Simulation summary

* cubic Te₃Se (Im3̄m): GGA-PBEsol bulk elastic modulus 63 GPa
* (112̄0)-oriented trigonal AgBiAsI surface (P3m1), thickness t = 8.5 Å: WC calculated minimum direct band gap 0.709 eV